Computed values

When C_N in Ba8AuN2 (barium gold nitride) (P-1) (1/6 substitution) is calculated with GGA-PBEsol, the substitution energy is 3.29 eV.
When ZrSn2S5Se (Cm) is calculated with HSE06+D3, the computed VBM–CBM gap is 1.30 eV.
We ran HSE06 hybrid DFT on intermetallic MgYCu (P-62m) and found that its bulk modulus is 59 GPa.
We ran GGA-PBEsol on the (11-20) surface plane of SrRh2O6 (strontium rhodium oxide) (P-31m) (7.8 Å thick film) and found that its magnetic moment per atom is 0.07 μB per atom.